Simulation summary

Q: What does MACE-MPA-0 (machine-learned potential) give for InGaZnO4(11-20) surface [R3m] (4.9 Å film)?
A: The γ_surf is 1.09 J m⁻².

Q: What does PBE give for CoNiSi2(100) surface [P21] (4.4 Å film)?
A: The γ_surf is 1.34 J m⁻².

Q: What does r2SCAN give for CoNi2Si6(100) surface [Immm] (5.7 Å film) (remark: doubtful: it includes the strain energy of another functional's geometry)?
A: The γ_surf is 1.72 J m⁻².

Q: What does WC give for hexagonal ZnS(10-10) surface (16.7 Å film) (remark: doubtful: it includes the strain energy of another functional's geometry)?
A: The γ_surf is 0.54 J m⁻².